Computed values

The reaction Si-H + H2S → Si-SH + H2 of one molecule with one Si-H bond in hydrogenated amorphous silicon carbonitride (a-SiCN:H, 39 at.% H, Si36N22C28H54 cell) (single site chosen for low TS energy, bond length: 1.5 Å, attacked Si coordination: 2 H + 1 N + 1 C, leaving H coordination: 1 Si) was studied in r²SCAN+rVV10 (remark: not checked against measurements; the glass is a bond-switching model), where its encounter complex energy relative to the infinitely separated molecule and glass equals -0.44 eV.
Within PBE0-D3(BJ) on r²SCAN+rVV10 geometries, the reaction Si-H + H2 → Si-H + H2 of one molecule with one Si-H bond in hydrogenated amorphous silicon carbide (SiC:H) with 42% H (modelled as Si40C44H60) (at one 1.49 Å bond picked for a low transition state, with the attacked Si bonded to 1 H and 3 C, and the leaving H to 1 Si) (remark: not checked against measurements; the glass is a bond-switching model) is found to have an encounter complex energy relative to the infinitely separated molecule and glass of -0.06 eV.
Within r²SCAN+rVV10, the reaction Si-O + CH3OH → Si-OCH3 + H-O of one molecule with one Si-O bond in carbon-doped oxide (SiCOH) with two CH3 for every three Si (amorphous Si27C18O45H54 model) (a single typical 1.62 Å bond between the attacked Si (bound to 4 O) and the leaving O (bound to 2 Si, bond angle 139°)) (remark: not checked against measurements; the glass is a bond-switching model) is found to have an encounter complex energy relative to the infinitely separated molecule and glass of -0.52 eV.
Within rev-vdW-DF2 on r²SCAN+rVV10 geometries, the reaction Si-O + NH3 → Si-NH2 + H-O of one molecule with one Si-O bond in amorphous phase of SiO2 (a single typical 1.63 Å bond between the attacked Si (bound to 4 O) and the leaving O (bound to 2 Si, bond angle 125°)) (remark: not checked against measurements; a learned potential made the glass) is found to have an encounter complex energy relative to the infinitely separated molecule and glass of -0.20 eV.